DFT results

double half-Heusler Ti$_{2}$Ni$_{2}$InSb by r²SCAN+rVV10 → hole effective mass (harmonic mean over directions) 0.892 m0